Computed values

When an O vacancy near the interface of monoclinic HfO2(001) on amorphous SiO2 (0.6 Å into the amorphous SiO2 from interface 2, at a site bonded to 1 Hf + 1 Si) is calculated with HISS (remark: one site in one model; the same calculation in HSE06 missed its lab check), the transition level above valence band of monoclinic HfO2 (0/-1) is 6.03 eV.